When a neutral Sn vacancy defect (v_Sn) (3-fold site) in Mg2Sn2As3 (No. 160) (28 atoms per supercell, pure elements as reference) is calculated with PW91 (remark: doubtful: it includes the strain energy of another functional's geometry), the energy of formation is 0.85 eV.